Calculated properties

a model fitted to full electron-phonon transport (PBEsol, on bands fitted to HSE06's, with spin-orbit coupling) run on monoclinic AgGaSi2As2P2 (space group C2, monoclinic), carriers: holes finished: peak p-type power factor (PF) = 12 μW/(cm K²)